Simulation summary

Task: estimate the r2SCAN with HSE06 band edges result for a Re-for-Hf substitution in HfZrO4 (P21) (ordered alloy) (remark: such peaks were too low in GaN).
Answer: emission peak if radiative (hole capture at charge 0) 1.81 eV

Q: What does r2SCAN with HSE06 band edges give for a Rh-for-Pb substitution in macedonite (PbTiO3) (remark: a charge may not be stable; such peaks were too low in GaN)?
A: The emission peak if radiative (electron capture at charge 0) is 1.27 eV.